DFT results

## Ni2SiAl [#123]
DFT (LDA) results
lowest optical-branch frequency at the BZ center (negative for an imaginary mode): 127.1 cm^-1

## TiW7 [#10]
SevenNet-0 (machine-learned potential) results
V/N: 16.2 A^3/atom